DFT results

Q: What does r2SCAN give for AgAl2 (space group Pmmn)?
A: The width of hyperbolic range is 0.00 eV and the mean interband ε2 from 800 to 2500 nm is 63.

Q: What does r2SCAN give for LaYPd6 (space group P4/mmm)?
A: The elastic constant (C11) is 186 GPa, the elastic constant (C12) is 96.4 GPa, the elastic constant (C13) is 98.2 GPa, the elastic constant (C33) is 187 GPa, the elastic constant (C44) is 58.6 GPa and the elastic constant (C66) is 58.7 GPa.

Task: estimate the r2SCAN result for LiCa2Pt4Si3 (space group P-4m2).
Answer: unscreened plasma energy of free electrons 4.39 eV, least unscreened plasma energy over polarisations 3.38 eV, lowest plasmon 15.60 eV, plasmonic quality −ε1/ε2 at 633 nm 0.64, sunlight absorbed by an opaque piece 38 % and daylight through a 10 nm film 39 %

Task: estimate the r2SCAN result for Sr3Al2ZrO9 (space group P-3m1).
Answer: wavelength (dip in reflectance) 650 nm and reflectance (dip in reflectance) 2 %

Task: estimate the r²SCAN+U result for YFeCrO5 (space group P21/c).
Answer: quadrupole coupling size (Cr) 27.3 MHz and highest NQR line (Cr) 13.7 MHz

Task: estimate the r²SCAN+U result for MnFe2(PO4)3 (space group Pm).
Answer: mean electron mass 3.70 m_e

Task: estimate the r2SCAN result for MoPt3 (space group P4/mmm).
Answer: reflectance (450 nm) 67 %, reflectance (550 nm) 67 %, reflectance (633 nm) 71 % and reflectance (650 nm) 72 %

Task: estimate the r2SCAN result for YSc2MgIn4 (space group R-3m).
Answer: mean Bader charge (Y) 1.41 e, mean Bader charge (Sc) 1.35 e, mean Bader charge (Mg) 1.49 e and mean Bader charge (In) -1.40 e

Task: estimate the r2SCAN result for Ti6InGa (space group Pm-3).
Answer: nearest neighbours (Ti–Ti) 2.53 Å, nearest neighbours (Ti–Ga) 2.87 Å and nearest neighbours (Ti–In) 2.89 Å

Task: estimate the r²SCAN+U result for MnVAsO6 (space group P-31c).
Answer: magnetisation 0.62 T

Task: estimate the r2SCAN result for Hf2Zr2Ni2In5 (space group P2/m).
Answer: mean interband ε2 from 800 to 2500 nm 35

Q: What does r²SCAN+U give for Ac3MnGa2O9 (space group C2/m)?
A: The mean Bader basin volume (Mn) is 7.3 Å³, the mean Bader basin volume (Ga) is 6.6 Å³, the mean Bader basin volume (Ac) is 19.8 Å³ and the mean Bader basin volume (O) is 11.8 Å³.

Task: estimate the r2SCAN result for NdRu2B2 (space group Fddd).
Answer: quadrupole coupling size (B) 1.11 MHz and highest NQR line (B) 0.596 MHz

Q: What does r²SCAN+rVV10 give for Cs2Pd2UTe4 (space group C2/m)?
A: The net moment is 0.00 μB/atom.

Q: What does r2SCAN give for Sn2SiS4 (space group P21/c)?
A: The r2SCAN gap without the coupling is 2.20 eV.
Measurements on it find a band gap of 2.0 eV (monoclinic).

Q: What does r²SCAN shifted to the HSE06 gap give for LiAuP2 (space group Cc)?
A: The refractive index at long wavelengths is 3.65, the electronic permittivity is 13.3, the refractive index at 589 nm is 4.38, the birefringence at long wavelengths is 0.354, the birefringence at 589 nm is 0.432 and the onset of direct absorption at 1 per μm is 1.09 eV.

Q: What does r2SCAN give for MgTi4Ru5 (space group P4/mmm)?
A: The nearest neighbours (Ti–Ru) is 2.56 Å and the nearest neighbours (Mg–Ru) is 2.76 Å.

Task: estimate the r2SCAN result for Zr2CoCu (space group P4/mmm).
Answer: mean Bader basin volume (Zr) 15.1 Å³, mean Bader basin volume (Co) 18.9 Å³ and mean Bader basin volume (Cu) 18.8 Å³

Q: What does r²SCAN+rVV10 give for Ca2Sc2Bi2S (space group I4/mmm)?
A: The plasma frequency is 2.38 eV, the rms Fermi velocity is 2.86 ×10⁵ m/s, the resistivity times mean free path is 27.2 ×10⁻¹⁶ Ω m², the lowest plasma frequency is 1.21 eV, the highest plasma frequency is 2.79 eV and the resistivity times mean free path along best axis is 20.3 ×10⁻¹⁶ Ω m².

Task: estimate the r2SCAN result for Fe3Rh4 (space group I4/mmm).
Answer: plasma frequency 5.27 eV, rms Fermi velocity 5.35 ×10⁵ m/s, resistivity times mean free path 11.7 ×10⁻¹⁶ Ω m², lowest plasma frequency 4.33 eV, highest plasma frequency 5.68 eV and resistivity times mean free path along best axis 9.51 ×10⁻¹⁶ Ω m²

Q: What does r²SCAN+U give for MnO(SeO4) (space group C2/c)?
A: The field gradient Vzz (Mn) is -16.3 ×10²¹ V/m², the field gradient's asymmetry (Mn) is 0.07, the quadrupole coupling size (Mn) is 130 MHz, the highest NQR line (Mn) is 39.0 MHz, the field gradient Vzz (Se) is 2.13 ×10²¹ V/m² and the field gradient's asymmetry (Se) is 0.70.

Q: What does r2SCAN give for Ba3Mg3In8 (space group Immm)?
A: The unscreened plasma energy of free electrons is 3.10 eV, the least unscreened plasma energy over polarisations is 2.48 eV, the lowest plasmon is 10.63 eV, the plasmonic quality −ε1/ε2 at 633 nm is 0.18, the sunlight absorbed by an opaque piece is 37 % and the daylight through a 10 nm film is 18 %.

Task: estimate the r²SCAN + spin-orbit coupling result for CaZnSi3O8 (space group P-1).
Answer: valence spin splitting 0.00 meV, valence spin splitting coefficient α 0.00 eV Å, conduction spin splitting 0.00 meV and conduction spin splitting coefficient α 0.00 eV Å

Q: What does r²SCAN+rVV10 give for Rb3CeSc2Se6 (space group C2/m)?
A: The site moments (Ce) is 1.01 μB.

Task: estimate the r2SCAN result for Ca8Cu2Zn (space group Cm).
Answer: states at the Fermi level per eV per atom of its element (Ca 3d) 0.61, states at the Fermi level per eV per atom of its element (Cu 3d) 0.043 and states at the Fermi level per eV per atom of its element (Zn 3d) 0.004

Q: What does r2SCAN give for La5Al2 (space group Ibam)?
A: The elastic constant (C44) is 14.4 GPa, the elastic constant (C55) is 14.8 GPa and the elastic constant (C66) is 14.7 GPa.

Task: estimate the r2SCAN result for Ba4Mg3Ag (space group P4/mmm).
Answer: plasma frequency 3.71 eV, rms Fermi velocity 4.70 ×10⁵ m/s, resistivity times mean free path 17.8 ×10⁻¹⁶ Ω m², lowest plasma frequency 3.58 eV, highest plasma frequency 3.77 eV and resistivity times mean free path along best axis 16.6 ×10⁻¹⁶ Ω m²

Q: What does r2SCAN give for Sr2Pd3CuGe4 (space group P-4m2)?
A: The calculated band gap is 0.00 eV.

Q: What does r2SCAN give for SrCaPd5As2 (space group P4/mmm)?
A: The interband ε2 (3 eV) is 8.5 and the interband ε2 (5 eV) is 4.6.

Task: estimate the r2SCAN result for TiO(SO4) (space group Pnma).
Answer: gap slope with pressure 19.4 meV/GPa, calculated gap slope with log volume -2.03 eV, calculated least direct gap slope with log volume -2.03 eV and hydrostatic bulk modulus 105 GPa

Task: estimate the r2SCAN result for Au2CuGa (space group P4/mmm).
Answer: field gradient Vzz (Cu) -1.30 ×10²¹ V/m², field gradient's asymmetry (Cu) 0.00, quadrupole coupling size (Cu) 6.89 MHz, highest NQR line (Cu) 3.45 MHz, field gradient Vzz (Ga) 1.60 ×10²¹ V/m² and field gradient's asymmetry (Ga) 0.00

Q: What does r2SCAN give for MoGe (space group P213)?
A: The reflectance (450 nm) is 50 %, the reflectance (550 nm) is 49 %, the reflectance (633 nm) is 43 % and the reflectance (650 nm) is 41 %.